[rev-vdW-DF2] α-cristobalite SiO2(101) surface with 4.9 single silanol groups per nm², band of the symmetric In-O stretch of OH bonded to In (mixed with the bend of OH bonded to In and Si; one mode per cell) at the reacting site before the step In-O-H* + HfCl4 → In-O-HfCl3* + HCl (earlier: InMe3 binds at O-H and loses Me as CH4, then H2O replaces the grafted group's Me with OH, releasing CH4 (twice)), 1.6 nm² cell (remark: such values missed their lab check in r2SCAN+rVV10; less sure, as it couples to atoms that were held): harmonic normal-mode frequency = 527 cm^-1
[rev-vdW-DF2] β-Si3N4(0001) with 6.0 NH2 and 6.0 NH per nm², band of the scissor of NH2 bonded to Hf and Si (3 modes per cell) at the reacting site after the step N-HfCl3* + N2H4 → N-HfCl2(NHNH2)* + HCl (earlier: HfCl4 binds at N-H and loses Cl as HCl), 1.5 nm² cell (remark: such values missed their lab check in r2SCAN+rVV10; the product may have lower forms): intensity-weighted mean harmonic frequency = 1520 cm^-1